First-principles data

tetragonal ZnBaPF (space group #129) / HSE06 hybrid DFT / calculated direct band gap 1.22 eV / calculated energy gap including spin-orbit interaction 1.20 eV
trigonal MgSr2S3 (space group #164) / r2SCAN meta-GGA / calculated direct band gap 3.65 eV
tetragonal Ba4SiAs4 (space group #137) / r2SCAN+rVV10 / calculated direct band gap 0.60 eV
tetragonal TaCuF6 (space group #87) / r2SCAN meta-GGA / calculated direct band gap 1.33 eV / calculated energy gap including spin-orbit interaction 1.17 eV